Cd₆FNSi₂ in Fm3̄m
functional: WC
volume: 18.8 Å³ per atom